Simulation summary

B3LYP-D4/C-PCM with no outer waters gives aqueous [Rh(NH3)5(H2O)]³⁺ (octahedral, singlet) a shortest ammine–Rh bond length of 2.041 Å, a longest rhodium–ammine bond distance of 2.086 Å and a Rh–OH₂ distance of 2.119 Å.